Calculated properties

crystal	symmetry	functional	density of states within about 0.2 eV of the Fermi level [states/eV per atom]	mean Fermi velocity [10⁵ m/s]	Drude plasma energy (mean over directions) [eV]	Drude plasma energy (in the basal plane) [eV]	Drude plasma energy (along c) [eV]	resistivity times mean free path, ρλ (mean over directions) [10⁻¹⁶ Ω m²]
GaTi₂N	R3m, No. 160	r2SCAN	0.437	3.683	3.761	4.155	2.813	14.79